First-principles data

diamond cubic Si, native silicon interstitial (Si_i), spin-polarized, total moment 0 μB at charge state 0 and 1 μB at charge state -1 | DD-r2SCAN | mass-weighted displacement ΔQ between the charge states (0/-1) 1.09 amu^½ Å | largest displacement of an atom between the charge states (0/-1) 0.08 Å
wurtzite AlN, vacancy–beryllium complex (Vac_N–Be_Al), spin-polarized, total moment 0 μB at charge state +2 and 1 μB at charge state +1 | HISS | mass-weighted displacement ΔQ between the charge states (+2/+1) 2.93 amu^½ Å | largest displacement of an atom between the charge states (+2/+1) 0.37 Å